DFT (r2SCAN) run on Pb₃GeO₈ in R3̄, rhombohedral finished: cell volume per atom = 11.7 Å3/atom
HISS run on BaSrAg2PAs in Imm2 finished: electron band mass = 0.10 m_e
PET-OMat-S (machine-learned potential) run on TiMo₇ in P4/mmm, tetragonal, (001)-plane biaxial strain: -3%, cell clamped out of plane finished: minimum optical phonon frequency ω_min at the Γ point (imaginary modes negative) = 162.1 cm-1
HSE12s run on Mg₄Pt₃AuGa₂ in C2, monoclinic finished: calculated bandgap energy = 0.00 eV
hybrid DFT (HSE06) run on LiTaO₃ in C2/m, monoclinic finished: calculated smallest direct gap = 5.234 eV [measured: LiTaO3 (R3c): smallest direct gap = 4.9 eV (298 K)]
PET-OMat-S (machine-learned potential) run on In3Al2P2Sb3 in R3m, +3% uniaxial strain along [1-100], other dimensions held finished: minimum optical phonon frequency ω_min at the Γ point (imaginary modes negative) = 27.17 cm-1
DFT-PBEsol run on NbMo₅Pt₂ in P4̄m2, tetragonal (remark: without LO-TO splitting) finished: ω_max(Γ) = 318 cm-1
DFT (r2SCAN) run on TiMo₃ in Immm, orthorhombic finished: cell volume per atom = 15.5 Å3/atom
PET-OMAD-S (machine-learned potential) run on La₂YCd in P4/mmm, tetragonal finished: G_Hill = 17.60 GPa, aggregate Young's modulus Y (VRH) = 45.94 GPa, stiffness matrix element C11 = 54.91 GPa, stiffness matrix element C12 = 29.37 GPa, stiffness matrix element C13 = 29.15 GPa, stiffness matrix element C33 = 70.50 GPa
DFT (LDA) run on HfGaAl in Pmma, orthorhombic (remark: doubtful: it includes the strain energy of another functional's geometry) finished: heat of formation = -0.35 eV atom⁻¹
hybrid DFT (HSE06) run on Cr₈MgGa in P1̄, triclinic finished: mean density of states in a window of roughly ±0.4 eV centred on EF = 0.469 states/eV per atom, G_Hill = 100.7 GPa, aggregate Young's modulus Y (VRH) = 261.7 GPa, highest Γ-point phonon frequency of the simulation cell = 415.4 cm-1, Poisson's ratio (Voigt–Reuss–Hill average) = 0.300, longitudinal wave velocity of the polycrystalline aggregate = 7.045 km/s
PET-MAD-S 1.6 (machine-learned potential) run on Cs2AgF3 in Immm finished: minimum optical phonon frequency ω_min at the Γ point (imaginary modes negative) = -103.0 cm-1
DFT-PBEsol run on Cd₃PBrI₂ in Pm, monoclinic, ε_[010] = +1.5%, uniaxial finished: cell volume per atom = 34.4 Å3/atom
rMS-RPBEl run on A15 Ti₃Ir finished: heat of formation = -0.58 eV atom⁻¹
DD-RSH-CAM run on Sr₂BiSbO₆ in R3̄, rhombohedral, pressurized to 2 GPa finished: calculated smallest direct gap = 5.014 eV
DFT (r2SCAN) run on Ca₄MgS₅ in Immm, orthorhombic (remark: doubtful) finished: electron band mass = 0.43 m_e